DFT results

At the HSE06 ΔSCF on r2SCAN+rVV10 geometries level, a surface Ga atom (bonded to 3 O, and to F of the adsorbate; 1.2 Å below the adsorbate-free surface's top heavy atom) beside reacted HF (split into F (on Ga) and H (on O)) on amorphous InGaZnO<sub>4</sub> with 6.9 OH groups/nm² (coverage 0.86 per nm²) (remark: its lab check passed, but had no case like this; one small patch, and a learned potential made the glass; the surface is metastable, as it has a lower form; its calibration, in a metal, may not carry over; other products may be lower) shows a Ga 2p3/2 core ionization energy (relative to the vacuum level of the surface with no adsorbate, calibrated using one experimental peak) of 1122.51 eV.
According to HSE06 ΔSCF on r2SCAN+rVV10 geometries, a surface Ga atom (bonded to 3 As, and to Cl of the adsorbate; 0.5 Å below the adsorbate-free surface's top heavy atom) beside intact adsorbed HfCl4 on bare GaAs(110) surface (coverage 0.74 per nm²) (remark: its lab check passed, but had no case like this; its calibration, in a metal, may not carry over) has a Ga 2p3/2 core ionization energy (relative to the vacuum level of the surface with no adsorbate, calibrated using one experimental peak) of 1122.06 eV.
According to PBEsol ΔSCF on r2SCAN+rVV10 geometries, a surface Ga atom (bonded to 3 N, and to Cl of the adsorbate; level with the adsorbate-free surface's top heavy atom) beside reacted SiH2Cl2 (split into ClH2Si (on Ga and N) and Cl (on Ga)) on bare GaN(10-10) surface (coverage 1.01 per nm²) (remark: its lab check passed, but had no case like this; its calibration, in a metal, may not carry over; other products may be lower) has a Ga 2p3/2 core ionization energy (relative to the vacuum level of the surface with no adsorbate, calibrated using one experimental peak) of 1122.35 eV.
According to r2SCAN ΔSCF on r2SCAN+rVV10 geometries, a Ga atom (in C4H10Ga; bonded to 2 C, and to Cl of the surface) of reacted GaEt3 (split into C4H10ClGa (with Cl from the slab, with no bond to the surface) and C2H5 (on Si)) on Si(100)-(2×1), with one Cl on each dimer atom (coverage 0.85 per nm²) (remark: its lab check passed, but had no case like this; its calibration, in a metal, may not carry over; other products may be lower) has a Ga 2p3/2 core ionization energy (relative to the vacuum level of the surface with no adsorbate, calibrated using one experimental peak) of 1122.62 eV.
According to PBEsol ΔSCF on r2SCAN+rVV10 geometries, a Ga atom (in a molecule with no bond to the surface; bonded to 3 C) of intact adsorbed GaEt3 on amorphous SiO2 with 4.1 Si-CH3 per nm² (coverage 0.69 per nm²) (remark: its lab check passed, but had no case like this; one small patch, and a learned potential made the glass; its calibration, in a metal, may not carry over) has a Ga 2p3/2 core ionization energy (relative to the vacuum level of the surface with no adsorbate, calibrated using one experimental peak) of 1121.11 eV.
At the HSE06 ΔSCF on r2SCAN+rVV10 geometries level, a Ga atom (bonded to 3 C, and to O of the surface) of intact adsorbed GaEt3 on amorphous Al<sub>2</sub>O<sub>3</sub> with 7.2 OH groups/nm² (coverage 0.90 per nm²) (remark: its lab check passed, but had no case like this; one small patch, and a learned potential made the glass; the surface is metastable, as it has a lower form; its calibration, in a metal, may not carry over) shows a Ga 2p3/2 core ionization energy (relative to the vacuum level of the surface with no adsorbate, calibrated using one experimental peak) of 1120.99 eV.